vdW-DF3-opt2 run on ZrW4Mo5 (space group P4/mmm), (110) surface, 8.9 Å film (remark: doubtful: it includes the strain energy of another functional's geometry) finished: surface energy = 3.06 J/m2
r²SCAN run on hexagonal CrPdP (chromium palladium phosphide) (space group No. 189), (10-10)-oriented surface, slab thickness = 16.4 Å finished: surface energy = 1.36 J/m2
PET-OMAD-S (machine-learned potential) run on orthorhombic Ag5Se2S(100) slab (space group No. 44), slab thickness = 6.6 Å (remark: doubtful: the cells may differ in a second way, such as a distortion that only some of them made, so their differences needn't come from the stated change) finished: surface energy = 0.26 J/m2
HSE run on RbMgSb (space group P4/nmm), (100) surface, 21.8 Å film finished: surface energy = 0.42 J/m2
GGA-PBEsol run on tetragonal intermetallic SrY4In5(110) slab (space group No. 123), slab thickness = 10.6 Å finished: surface energy = 0.89 J/m2
DFT-LDA run on NiHfAs2 (space group P4/nmm), (100) surface, 9.5 Å film finished: surface energy = 1.56 J/m2
PET-OMat-S (machine-learned potential) run on monoclinic ScInAlN3 (scandium indium aluminum nitride) (space group No. 15), (010)-oriented surface, slab thickness = 9.3 Å finished: surface energy = 1.87 J/m2
MACE-MPA-0 (machine-learned potential) run on hexagonal Sc3PtZn3Si2 (scandium platinum zinc silicide) (space group No. 189), (10-10)-oriented surface, slab thickness = 22.5 Å finished: surface energy = 1.50 J/m2
r²SCAN run on tetragonal intermetallic Ta5Mo4(100) slab (space group No. 139), slab thickness = 4.8 Å finished: surface energy = 3.58 J/m2
HSE run on orthorhombic intermetallic TiTa6W5(001) slab (space group No. 71), slab thickness = 13.6 Å (remark: doubtful: it includes the strain energy of another functional's geometry) finished: surface energy = 3.11 J/m2
r²SCAN run on Fe2PdAl2B2 (space group Cmmm), (100) surface, 5.8 Å film finished: surface energy = 2.49 J/m2
HSE run on orthorhombic intermetallic TaSn2(100) slab (space group No. 70), slab thickness = 5.6 Å (remark: doubtful: it includes the strain energy of another functional's geometry) finished: surface energy = 1.14 J/m2
r²SCAN+rVV10 run on monoclinic La6NO5(010) slab (space group No. 12), slab thickness = 5.4 Å finished: surface energy = 1.54 J/m2
HSE run on monoclinic InBNP(010) slab (space group No. 8), slab thickness = 7.5 Å (remark: doubtful: it includes the strain energy of another functional's geometry) finished: surface energy = -0.32 J/m2
PET-OMat-S (machine-learned potential) run on CoPt4Zn (space group P4/mmm), (110) surface, 7.7 Å film finished: surface energy = 1.85 J/m2
PET-MAD-S 1.6 (machine-learned potential) run on rhombohedral intermetallic Pt3Cu2(0001) slab (space group No. 166), slab thickness = 10.8 Å finished: surface energy = 1.36 J/m2
HSE run on hexagonal intermetallic Sc3Ir2In3(10-10) slab (space group No. 189), slab thickness = 12.8 Å (remark: doubtful: it includes the strain energy of another functional's geometry) finished: surface energy = 1.65 J/m2
vdW-DF3-opt2 run on hexagonal AlB2 (aluminum boride) (space group No. 191), (11-20)-oriented surface, slab thickness = 9.0 Å finished: surface energy = 2.28 J/m2
SevenNet-0 (machine-learned potential) run on triclinic Ni2SeTe2(001) slab (space group No. 2), slab thickness = 19.9 Å finished: surface energy = 0.09 J/m2
BEEF-vdW run on Mn4RhCo3 (space group I4/mmm), (100) surface, 6.1 Å film (remark: doubtful: it includes the strain energy of another functional's geometry) finished: surface energy = 2.33 J/m2
MACE-MPA-0 (machine-learned potential) run on tetragonal BaMnFeP2 (barium manganese iron phosphide) (space group No. 119), (100)-oriented surface, slab thickness = 7.6 Å finished: surface energy = 1.23 J/m2
r²SCAN run on monoclinic intermetallic Ba2Pt2In(010) slab (space group No. 15), slab thickness = 12.4 Å finished: surface energy = 0.83 J/m2
GGA-PBEsol run on B1 YSe(001) slab, slab thickness = 11.4 Å finished: surface energy = 0.52 J/m2
r²SCAN run on rhombohedral intermetallic Y4CuZn2Ga(11-20) slab (space group No. 166), slab thickness = 7.4 Å finished: surface energy = 1.13 J/m2
MACE-MPA-0 (machine-learned potential) run on tetragonal intermetallic TiMo2Ga2(100) slab (space group No. 127), slab thickness = 13.3 Å finished: surface energy = 2.37 J/m2
r²SCAN+SOC run on orthorhombic BaSrSi (barium strontium silicide) (space group No. 62), (100)-oriented surface, slab thickness = 12.6 Å (remark: doubtful: it includes the strain energy of another functional's geometry) finished: surface energy = 0.54 J/m2
DFT-LDA run on rhombohedral In3Te (indium telluride) (space group No. 166), (11-20)-oriented surface, slab thickness = 4.1 Å (remark: doubtful: it includes the strain energy of another functional's geometry) finished: surface energy = 0.48 J/m2
PET-OMAD-S (machine-learned potential) run on tetragonal YGeS(100) slab (space group No. 129), slab thickness = 11.2 Å finished: surface energy = 1.28 J/m2
AM05 run on orthorhombic intermetallic Au4CuGa(010) slab (space group No. 65), slab thickness = 10.9 Å (remark: doubtful: it includes the strain energy of another functional's geometry) finished: surface energy = 1.21 J/m2
HISS+SOC run on monoclinic Cs2Al2P2S(110) slab (space group No. 12), slab thickness = 11.2 Å (remark: doubtful: it includes the strain energy of another functional's geometry) finished: surface energy = 0.36 J/m2
PBEsol+D3(BJ) run on Mg2Ga (space group P63/mmc), (10-10) surface, 10.8 Å film (remark: doubtful: it includes the strain energy of another functional's geometry) finished: surface energy = 0.96 J/m2
MACE-MPA-0 (machine-learned potential) run on monoclinic ordered Hg0.25Zn0.75Te(010) slab (space group No. 8), slab thickness = 4.4 Å finished: surface energy = 0.13 J/m2